Computed values

1. In3AlB2N6 (Amm2): SevenNet-0 (machine-learned potential) (remark: doubtful: it includes the strain energy of another functional's geometry) formation energy 0.27 eV/atom
2. NiTbRbS3 (Cmcm): DFT-PBE formation energy -1.53 eV/atom
3. Cd6S2Se3Te (P3m1): MACE-MPA-0 (machine-learned potential) formation energy -0.59 eV/atom
4. AlGa2P3 (P3m1): PET-OMAD-S (machine-learned potential) formation energy -0.46 eV/atom